Task: estimate the r²SCAN result for I substituting for Te in NiIn2Te4 (I-4) (1 in 20) (remark: doubtful: the cells may be in different spin or electronic states, so their differences needn't come from the stated change).
Answer: d_avg (doped site to nearest atom) 2.698 angstrom

Q: What does HLE16 give for a V_{S}× center (site 2 of 4) in a sheet of Hf₃PtS₈ (36 atoms/cell)?
A: The theoretical max. energy gap near E_F is 0.924 eV and the theoretical occupied-unoccupied gap is 0.924 eV.

Task: estimate the HISS result for a Cl₃K₂Tl(001) slab (Immm) (6.7 Å thick).
Answer: theoretical energy gap 4.79 eV

Task: estimate the PBEsol result for BaCuIrNi (R3m).
Answer: mean atomic volume 20.4 Å³ per atom

Task: estimate the MACE-MPA-0 (machine-learned potential) result for a V_{S}× center in Li₅PS (P4/mmm) (56-atom cell, chemical potentials of the pure elements).
Answer: formation energy E_f 4.68 eV

Task: estimate the PBEsol result for a Si_{Al} center in AlGa₅Sb₆ (Pmm2) (sublattice concentration 1/4) (remark: doubtful).
Answer: ΔE_sub 0.96 eV

Task: estimate the SevenNet-0 (machine-learned potential) result for a CuGaMg₄(001) slab (C2/c) (9.5 Å thick).
Answer: surface energy γ 0.75 J/m^2

Task: estimate the r²SCAN result for a neutral B interstitial in La2Au7Al3 (P2/m) (24-atom cell).
Answer: density of states within about 0.4 eV of the Fermi energy 0.385 states/eV per atom

Task: estimate the HSE06 result for Cu2InGaSe4 (I-4).
Answer: theoretical energy gap 2.36 eV

Task: estimate the HLE16 result for a CsP₂RbZn₂(112̄0) slab (P3̄m1) (6.1 Å thick).
Answer: ionisation energy 4.03 eV

Q: What does rVV10 give for W substituting for Nb in PdNb2S6 (C2/m) (1 in 6)?
A: The density of states within about 0.4 eV of the Fermi energy is 0.203 states/eV per atom.

Task: estimate the HSE06+D3 result for a two-dimensional (2D) nanosheet of As₂SeTe₂ (R3̄m) (2 monolayers).
Answer: electron affinity χ 4.00 eV